Calculated properties

| compound | case | method | remark | result |
|---|---|---|---|---|
| gas-phase ligand exchange Rh(Me-amd)(CO)2 + SiH3N(CH3)2 → Rh(N(CH3)2)(CO)2 + SiH3N(C(CH3)(NCH3))(CH3) | Me-amd: N,N'-dimethylacetamidinate | transition-state theory with Eckart tunneling on ωB97M-V//ωB97X-D3(BJ) | not checked against measurements; in ωB97M-V at 300 °C it's limited by the products' separation, so only an upper bound | log10 rate constant (cm3 molecule-1 s-1, 100 °C, high-P limit) -25.7; log10 rate constant (cm3 molecule-1 s-1, 200 °C, high-P limit) -22.2; log10 rate constant (cm3 molecule-1 s-1, 300 °C, high-P limit) -19.9; log10 rate constant (cm3 molecule-1 s-1, 400 °C, high-P limit) -18.5 |
| gas-phase protolysis Ti(N(CH3)2)3Cp + HCOOH → Ti(N(CH3)2)2(HCOO)Cp + HN(CH3)2 | - | transition-state theory with Eckart tunneling on r2SCAN-D4//ωB97X-D3(BJ) | the same calculation in ωB97M-V missed its lab check on rates; a lower saddle may exist; overstated, as the saddle lies below the reactants | log10 rate constant (cm3 molecule-1 s-1, 100 °C, high-P limit) -9.7; log10 rate constant (cm3 molecule-1 s-1, 200 °C, high-P limit) -10.9; log10 rate constant (cm3 molecule-1 s-1, 300 °C, high-P limit) -11.8; log10 rate constant (cm3 molecule-1 s-1, 400 °C, high-P limit) -12.4 |
| gas-phase ligand exchange between NbH₂Cl₃ and SiH₄ to form NbH₃Cl₂ and SiH₃Cl | - | transition-state theory with Eckart tunneling on r2SCAN-D4//ωB97X-D3(BJ) | not checked against measurements; a lower saddle may exist | log10 rate constant (cm3 molecule-1 s-1, 100 °C, high-P limit) -24.8; log10 rate constant (cm3 molecule-1 s-1, 200 °C, high-P limit) -22.5; log10 rate constant (cm3 molecule-1 s-1, 300 °C, high-P limit) -21.0; log10 rate constant (cm3 molecule-1 s-1, 400 °C, high-P limit) -19.9 |
| protolysis reaction RhCl(CO)₂(g) + CH₃C(O)OH(g) → Rh(CH₃C(O)O)(CO)₂(g) + HCl(g) | - | transition-state theory with Eckart tunneling on PW6B95-D3(BJ)//ωB97X-D3(BJ) | the same calculation in ωB97M-V missed its lab check on rates; overstated, as the saddle lies below the reactants | log10 rate constant (cm3 molecule-1 s-1, 100 °C, high-P limit) -12.9; log10 rate constant (cm3 molecule-1 s-1, 200 °C, high-P limit) -13.4; log10 rate constant (cm3 molecule-1 s-1, 300 °C, high-P limit) -13.7; log10 rate constant (cm3 molecule-1 s-1, 400 °C, high-P limit) -13.9 |
| gas-phase oxidative addition Rh(EtCp) + CH3OH → RhH(CH3O)(EtCp) | - | transition-state theory with Eckart tunneling on r2SCAN-D4//ωB97X-D3(BJ) | the same calculation in ωB97M-V missed its lab check on rates; needs a change of spin, so may be far slower; another path, which needs no crossing of spins, may set the rate; may be far slower at low pressure | log₁₀ k∞ at 100 °C (singlet PES, k∞ in cm³ molec⁻¹ s⁻¹) -9.9; log₁₀ k∞ at 200 °C (singlet PES, k∞ in cm³ molec⁻¹ s⁻¹) -11.1; log₁₀ k∞ at 300 °C (singlet PES, k∞ in cm³ molec⁻¹ s⁻¹) -11.8; log₁₀ k∞ at 400 °C (singlet PES, k∞ in cm³ molec⁻¹ s⁻¹) -12.4 |
| the gas-phase abstraction Ni(tmeda)Cl2 + Cl → Ni(CH3N(CH3)CH2CHN(CH3)CH3)Cl2 + HCl | tmeda: tetramethylethylenediamine | transition-state theory with Eckart tunneling on r2SCAN-D4//ωB97X-D3(BJ) | not checked against measurements; spin-contaminated; part of the path wasn't followed, so the barrier may be higher; overstated, as the saddle lies below the reactants | log10 rate constant (cm3 molecule-1 s-1, 100 °C, high-P limit) -9.4; log10 rate constant (cm3 molecule-1 s-1, 200 °C, high-P limit) -9.4; log10 rate constant (cm3 molecule-1 s-1, 300 °C, high-P limit) -9.3; log10 rate constant (cm3 molecule-1 s-1, 400 °C, high-P limit) -9.3 |
| protonolysis reaction HfCl₄(g) + CH₃CH₂OH(g) → Hf(CH₃CH₂O)Cl₃(g) + HCl(g) | - | transition-state theory with Eckart tunneling on PW6B95-D3(BJ)//ωB97X-D3(BJ) | the same calculation in ωB97M-V missed its lab check on rates | log10 rate constant (cm3 molecule-1 s-1, 100 °C, high-P limit) -14.2; log10 rate constant (cm3 molecule-1 s-1, 200 °C, high-P limit) -14.2; log10 rate constant (cm3 molecule-1 s-1, 300 °C, high-P limit) -14.2; log10 rate constant (cm3 molecule-1 s-1, 400 °C, high-P limit) -14.1 |
| protonolysis reaction SiF₃OCH₃(g) + CH₃OH(g) → SiF₂(OCH₃)₂(g) + HF(g) | - | transition-state theory with Eckart tunneling on r2SCAN-D4//ωB97X-D3(BJ) | the same calculation in ωB97M-V missed its lab check on rates | log10 rate constant (cm3 molecule-1 s-1, 100 °C, high-P limit) -24.9; log10 rate constant (cm3 molecule-1 s-1, 200 °C, high-P limit) -22.8; log10 rate constant (cm3 molecule-1 s-1, 300 °C, high-P limit) -21.4; log10 rate constant (cm3 molecule-1 s-1, 400 °C, high-P limit) -20.4 |
| gas-phase ligand exchange CrO2Cl2 + Al(N(CH3)2)3 → CrO2(N(CH3)2)Cl + Al(N(CH3)2)2Cl | - | transition-state theory with Eckart tunneling on PW6B95-D3(BJ)//ωB97X-D3(BJ) | not checked against measurements; part of the path wasn't followed, so the barrier may be higher; overstated, as the saddle lies below the reactants | log10 rate constant (cm3 molecule-1 s-1, 100 °C, high-P limit) -11.1; log10 rate constant (cm3 molecule-1 s-1, 200 °C, high-P limit) -12.0; log10 rate constant (cm3 molecule-1 s-1, 300 °C, high-P limit) -12.6; log10 rate constant (cm3 molecule-1 s-1, 400 °C, high-P limit) -13.0 |
| the gas-phase protolysis Rh(CH2CHCHCH2)Cp + CH3SH → Rh(CH2CHCHCH2)(CH3S) + CpH | - | transition-state theory with Eckart tunneling on ωB97M-V//ωB97X-D3(BJ) | this method missed its lab check on rates; part of the path wasn't followed, so the barrier may be higher | log10 rate constant (cm3 molecule-1 s-1, 100 °C, high-P limit) -29.3; log10 rate constant (cm3 molecule-1 s-1, 200 °C, high-P limit) -26.2; log10 rate constant (cm3 molecule-1 s-1, 300 °C, high-P limit) -24.1; log10 rate constant (cm3 molecule-1 s-1, 400 °C, high-P limit) -22.7 |
| gas-phase ligand exchange Co(acac)2 + AlH(CH3)2 → CoH(acac) + Al(acac)(CH3)2 | acac: acetylacetonate | transition-state theory with Eckart tunneling on PW6B95-D3(BJ)//ωB97X-D3(BJ) | not checked against measurements; in ωB97M-V at 300 °C it's limited by collisions, so only an upper bound; overstated, as the saddle lies below the reactants | log10 rate constant (cm3 molecule-1 s-1, 100 °C, high-P limit) -9.5; log10 rate constant (cm3 molecule-1 s-1, 200 °C, high-P limit) -9.4; log10 rate constant (cm3 molecule-1 s-1, 300 °C, high-P limit) -9.4; log10 rate constant (cm3 molecule-1 s-1, 400 °C, high-P limit) -9.5 |
| the gas-phase protolysis Sn(CH3)Cl3 + HCl → SnCl4 + CH4 | - | transition-state theory with Eckart tunneling on CCSD(T)//ωB97X-D3(BJ) | the same calculation in ωB97M-V missed its lab check on rates; its basis overbinds saddles with such heavy atoms, so the barrier is probably too low | log10 rate constant (cm3 molecule-1 s-1, 100 °C, high-P limit) -35.0; log10 rate constant (cm3 molecule-1 s-1, 200 °C, high-P limit) -30.5; log10 rate constant (cm3 molecule-1 s-1, 300 °C, high-P limit) -27.5; log10 rate constant (cm3 molecule-1 s-1, 400 °C, high-P limit) -25.4 |
| gas-phase reaction of Al(CH₃CH(CH₃)O)(CH₃)₂ with PH₃ to form Al(CH₃)₂(PH₂) and CH₃CH(CH₃)OH | - | transition-state theory with Eckart tunneling on PW6B95-D3(BJ)//ωB97X-D3(BJ) | the same calculation in ωB97M-V missed its lab check on rates | log10 rate constant (cm3 molecule-1 s-1, 100 °C, high-P limit) -24.5; log10 rate constant (cm3 molecule-1 s-1, 200 °C, high-P limit) -22.3; log10 rate constant (cm3 molecule-1 s-1, 300 °C, high-P limit) -20.8; log10 rate constant (cm3 molecule-1 s-1, 400 °C, high-P limit) -19.7 |
| vapor-phase conversion of Ru(CH₂CHCH₂)₂ into RuH(CH₂CHCH₂)₂(OH) via H₂O oxidative addition | - | transition-state theory with Eckart tunneling on ωB97M-V//ωB97X-D3(BJ) | this method missed its lab check on rates; may be far slower at low pressure | log10 rate constant (cm3 molecule-1 s-1, 100 °C, high-P limit) -19.3; log10 rate constant (cm3 molecule-1 s-1, 200 °C, high-P limit) -18.1; log10 rate constant (cm3 molecule-1 s-1, 300 °C, high-P limit) -17.3; log10 rate constant (cm3 molecule-1 s-1, 400 °C, high-P limit) -16.7 |
| gas-phase ligand exchange between Ir(hfac)(CO)₂ and AlCl₃ yielding IrCl(CO)₂ and Al(hfac)Cl₂ | hfac: hexafluoroacetylacetonate | transition-state theory with Eckart tunneling on r2SCAN-D4//ωB97X-D3(BJ) | not checked against measurements; overstated, as the saddle lies below the reactants | log10 rate constant (cm3 molecule-1 s-1, 100 °C, high-P limit) -10.1; log10 rate constant (cm3 molecule-1 s-1, 200 °C, high-P limit) -11.2; log10 rate constant (cm3 molecule-1 s-1, 300 °C, high-P limit) -12.0; log10 rate constant (cm3 molecule-1 s-1, 400 °C, high-P limit) -12.6 |
| vapor-phase conversion of Si(CH₃)₄ and SiH₃N(CH₃)₂ into Si(CH₃)₃(N(CH₃)₂) and SiH₃CH₃ via exchange of ligands | - | transition-state theory with Eckart tunneling on r2SCAN-D4//ωB97X-D3(BJ) | not checked against measurements | log10 rate constant (cm3 molecule-1 s-1, 100 °C, high-P limit) -46.7; log10 rate constant (cm3 molecule-1 s-1, 200 °C, high-P limit) -40.3; log10 rate constant (cm3 molecule-1 s-1, 300 °C, high-P limit) -36.1; log10 rate constant (cm3 molecule-1 s-1, 400 °C, high-P limit) -33.2 |
| the gas-phase protolysis MoBr4 + HCl → MoBr3Cl + HBr | - | transition-state theory with Eckart tunneling on CCSD(T)//ωB97X-D3(BJ) | the same calculation in ωB97M-V missed its lab check on rates; part of the path wasn't followed, so the barrier may be higher; its basis overbinds saddles with such heavy atoms, so the barrier is probably too low | log10 rate constant (cm3 molecule-1 s-1, 100 °C, high-P limit) -21.0; log10 rate constant (cm3 molecule-1 s-1, 200 °C, high-P limit) -19.1; log10 rate constant (cm3 molecule-1 s-1, 300 °C, high-P limit) -17.8; log10 rate constant (cm3 molecule-1 s-1, 400 °C, high-P limit) -16.9 |
| gas-phase ligand exchange between Al(CH₃)₂Cl and BBr₃ to form Al(CH₃)BrCl and BBr₂CH₃ | - | transition-state theory with Eckart tunneling on ωB97M-V//ωB97X-D3(BJ) | not checked against measurements | log10 rate constant (cm3 molecule-1 s-1, 100 °C, high-P limit) -17.4; log10 rate constant (cm3 molecule-1 s-1, 200 °C, high-P limit) -17.0; log10 rate constant (cm3 molecule-1 s-1, 300 °C, high-P limit) -16.7; log10 rate constant (cm3 molecule-1 s-1, 400 °C, high-P limit) -16.4 |
| protonolysis reaction Mo(NH₂)₂F₄(g) + NH₃(g) → Mo(NH₂)₃F₃(g) + HF(g) | - | transition-state theory with Eckart tunneling on ωB97M-V//ωB97X-D3(BJ) | this method missed its lab check on rates | log10 rate constant (cm3 molecule-1 s-1, 100 °C, high-P limit) -21.5; log10 rate constant (cm3 molecule-1 s-1, 200 °C, high-P limit) -19.9; log10 rate constant (cm3 molecule-1 s-1, 300 °C, high-P limit) -18.8; log10 rate constant (cm3 molecule-1 s-1, 400 °C, high-P limit) -18.0 |
| protonolysis reaction GeH₂(OH)₂(g) + H₂O(g) → GeH(OH)₃(g) + H₂(g) | - | transition-state theory with Eckart tunneling on PW6B95-D3(BJ)//ωB97X-D3(BJ) | the same calculation in ωB97M-V missed its lab check on rates | log10 rate constant (cm3 molecule-1 s-1, 100 °C, high-P limit) -34.3; log10 rate constant (cm3 molecule-1 s-1, 200 °C, high-P limit) -30.1; log10 rate constant (cm3 molecule-1 s-1, 300 °C, high-P limit) -27.2; log10 rate constant (cm3 molecule-1 s-1, 400 °C, high-P limit) -25.2 |
| gas-phase ligand exchange Ir(hfac)(CO)2 + SiH3N(CH3)2 → Ir(N(CH3)2)(CO)2 + SiH3OC(CF3)(CHC(CF3)(O)) | hfac: hexafluoroacetylacetonate | transition-state theory with Eckart tunneling on ωB97M-V//ωB97X-D3(BJ) | not checked against measurements; a far lower saddle may exist | log10 rate constant (cm3 molecule-1 s-1, 100 °C, high-P limit) -26.4; log10 rate constant (cm3 molecule-1 s-1, 200 °C, high-P limit) -23.1; log10 rate constant (cm3 molecule-1 s-1, 300 °C, high-P limit) -22.0; log10 rate constant (cm3 molecule-1 s-1, 400 °C, high-P limit) -21.3 |
| the gas-phase ligand exchange SiH(N(CH3)2)3 + SiH2Cl2 → SiHCl(N(CH3)2)2 + SiH2ClN(CH3)2 | - | transition-state theory with Eckart tunneling on r2SCAN-D4//ωB97X-D3(BJ) | not checked against measurements; part of the path wasn't followed, so the barrier may be higher | log10 rate constant (cm3 molecule-1 s-1, 100 °C, high-P limit) -22.7; log10 rate constant (cm3 molecule-1 s-1, 200 °C, high-P limit) -21.3; log10 rate constant (cm3 molecule-1 s-1, 300 °C, high-P limit) -20.4; log10 rate constant (cm3 molecule-1 s-1, 400 °C, high-P limit) -19.7 |
| the gas-phase protolysis SiHI2OH + H2O → SiI2(OH)2 + H2 | - | transition-state theory with Eckart tunneling on ωB97M-V//ωB97X-D3(BJ) | this method missed its lab check on rates | log10 rate constant (cm3 molecule-1 s-1, 100 °C, high-P limit) -31.6; log10 rate constant (cm3 molecule-1 s-1, 200 °C, high-P limit) -28.0; log10 rate constant (cm3 molecule-1 s-1, 300 °C, high-P limit) -25.6; log10 rate constant (cm3 molecule-1 s-1, 400 °C, high-P limit) -23.8 |
| gas-phase reaction of Ir(hfac)(CO)₂ with SiH₂Cl₂ to give Ir(SiH₂Cl)(hfac)Cl(CO)₂ | hfac: hexafluoroacetylacetonate | transition-state theory with Eckart tunneling on r2SCAN-D4//ωB97X-D3(BJ) | the same calculation in ωB97M-V missed its lab check on rates; may be far slower at low pressure | log10 rate constant (cm3 molecule-1 s-1, 100 °C, high-P limit) -26.6; log10 rate constant (cm3 molecule-1 s-1, 200 °C, high-P limit) -24.2; log10 rate constant (cm3 molecule-1 s-1, 300 °C, high-P limit) -22.6; log10 rate constant (cm3 molecule-1 s-1, 400 °C, high-P limit) -21.5 |
| protonolysis reaction SiH₂I₂(g) + (CH₃)₂NNH₂(g) → SiHI₂NHN(CH₃)₂(g) + H₂(g) | - | transition-state theory with Eckart tunneling on ωB97M-V//ωB97X-D3(BJ) | this method missed its lab check on rates | log10 rate constant (cm3 molecule-1 s-1, 100 °C, high-P limit) -34.1; log10 rate constant (cm3 molecule-1 s-1, 200 °C, high-P limit) -30.4; log10 rate constant (cm3 molecule-1 s-1, 300 °C, high-P limit) -27.9; log10 rate constant (cm3 molecule-1 s-1, 400 °C, high-P limit) -26.1 |
| the gas-phase silylation HfF4 + SiHCl3 → Hf(SiCl3)F3 + HF | - | transition-state theory with Eckart tunneling on PBE0-D3(BJ)//ωB97X-D3(BJ) | not checked against measurements | log10 rate constant (cm3 molecule-1 s-1, 100 °C, high-P limit) -40.3; log10 rate constant (cm3 molecule-1 s-1, 200 °C, high-P limit) -34.7; log10 rate constant (cm3 molecule-1 s-1, 300 °C, high-P limit) -31.1; log10 rate constant (cm3 molecule-1 s-1, 400 °C, high-P limit) -28.6 |
| the gas-phase protolysis SiBr3OCH3 + CH3OH → SiBr2(OCH3)2 + HBr | - | transition-state theory with Eckart tunneling on CCSD(T)//ωB97X-D3(BJ) | the same calculation in ωB97M-V missed its lab check on rates; its basis overbinds saddles with such heavy atoms, so the barrier is probably too low | log10 rate constant (cm3 molecule-1 s-1, 100 °C, high-P limit) -23.1; log10 rate constant (cm3 molecule-1 s-1, 200 °C, high-P limit) -21.4; log10 rate constant (cm3 molecule-1 s-1, 300 °C, high-P limit) -20.3; log10 rate constant (cm3 molecule-1 s-1, 400 °C, high-P limit) -19.5 |
| protolysis of cyclopentadienyl(nitrosyl)nickel by HCOOH in the gas phase, giving Ni(HCOO)(NO) and cyclopentadiene | - | transition-state theory with Eckart tunneling on PBE0-D3(BJ)//ωB97X-D3(BJ) | the same calculation in ωB97M-V missed its lab check on rates; spin-contaminated; part of the path wasn't followed, so the barrier may be higher | log10 rate constant (cm3 molecule-1 s-1, 100 °C, high-P limit) -23.4; log10 rate constant (cm3 molecule-1 s-1, 200 °C, high-P limit) -21.2; log10 rate constant (cm3 molecule-1 s-1, 300 °C, high-P limit) -19.8; log10 rate constant (cm3 molecule-1 s-1, 400 °C, high-P limit) -18.7 |
| Co(tmeda)Cl₂ + NH₂ → Co(CH₃N(CH₃)CH₂CHN(CH₃)CH₃)Cl₂ + NH₃ in the gas phase | tmeda: tetramethylethylenediamine | transition-state theory with Eckart tunneling on r2SCAN-D4//ωB97X-D3(BJ) | not checked against measurements; spin-contaminated | log10 rate constant (cm3 molecule-1 s-1, 100 °C, high-P limit) -9.3; log10 rate constant (cm3 molecule-1 s-1, 200 °C, high-P limit) -9.8; log10 rate constant (cm3 molecule-1 s-1, 300 °C, high-P limit) -10.3; log10 rate constant (cm3 molecule-1 s-1, 400 °C, high-P limit) -10.8 |
| protonolysis reaction Si(CH₃)(NH₂)₃(g) + NH₃(g) → Si(NH₂)₄(g) + CH₄(g) | - | transition-state theory with Eckart tunneling on PBE0-D3(BJ)//ωB97X-D3(BJ) | the same calculation in ωB97M-V missed its lab check on rates | log10 rate constant (cm3 molecule-1 s-1, 100 °C, high-P limit) -38.0; log10 rate constant (cm3 molecule-1 s-1, 200 °C, high-P limit) -33.0; log10 rate constant (cm3 molecule-1 s-1, 300 °C, high-P limit) -29.7; log10 rate constant (cm3 molecule-1 s-1, 400 °C, high-P limit) -27.4 |
| gas-phase reaction MoH2Cp2 + Si(OOH)(OSiH3)3 → MoH(OOSi(OSiH3)3)Cp2 + H2 | second reactant: a molecular model of a hydroperoxide; surface modeled: silica | transition-state theory with Eckart tunneling on PW6B95-D3(BJ)//ωB97X-D3(BJ) | not checked against measurements; another of the model's groups binds in the highest saddle, which may lie too low | log10 rate constant (cm3 molecule-1 s-1, 100 °C, high-P limit) -32.8; log10 rate constant (cm3 molecule-1 s-1, 200 °C, high-P limit) -29.4; log10 rate constant (cm3 molecule-1 s-1, 300 °C, high-P limit) -27.1; log10 rate constant (cm3 molecule-1 s-1, 400 °C, high-P limit) -25.4 |
| gas-phase ligand exchange Ir(Me-amd)(CO)2 + AlCl3 → IrCl(CO)2 + Al(Me-amd)Cl2 | Me-amd: N,N'-dimethylacetamidinate | transition-state theory with Eckart tunneling on PW6B95-D3(BJ)//ωB97X-D3(BJ) | not checked against measurements; in ωB97M-V at 300 °C it's limited by collisions, so only an upper bound; overstated, as the saddle lies below the reactants; the pair may be trapped as a complex | log10 rate constant (cm3 molecule-1 s-1, 100 °C, high-P limit) -9.7; log10 rate constant (cm3 molecule-1 s-1, 200 °C, high-P limit) -9.6; log10 rate constant (cm3 molecule-1 s-1, 300 °C, high-P limit) -9.6; log10 rate constant (cm3 molecule-1 s-1, 400 °C, high-P limit) -9.6 |